DFT results

Q: What does DFT-HSE06 give for the point defect Ir_Ga in GaInO4Zn in P2/m, monoclinic (Ga and Zn ordered in rows, charge +1, spin 1/2, about Cs symmetry, nucleus: Zn with 4 O at 1.95 to 2.05 Å, 3.45 Å from the atom with the most spin, mean of 2 alike) (remark: the isotropic part lacks core polarization)?
A: The smallest-magnitude principal value of the ⁶⁷Zn hyperfine tensor is 5.93 MHz, the intermediate-magnitude principal value of the ⁶⁷Zn hyperfine tensor is 6.08 MHz and the largest-magnitude principal value of the ⁶⁷Zn hyperfine tensor is 8.85 MHz.

Q: What does DFT-HSE06 give for the (V_Zn–In_Zn) defect complex in B4 OZn (charge 0, spin 1/2, about C1 symmetry, nucleus: Zn with 4 O at 1.94 to 2.00 Å, 2.0 Å from the atom with the most spin) (remark: the isotropic part lacks core polarization)?
A: The smallest-magnitude principal value of the ⁶⁷Zn hyperfine tensor is -16.7 MHz, the intermediate-magnitude principal value of the ⁶⁷Zn hyperfine tensor is -17.6 MHz and the largest-magnitude principal value of the ⁶⁷Zn hyperfine tensor is -22.4 MHz.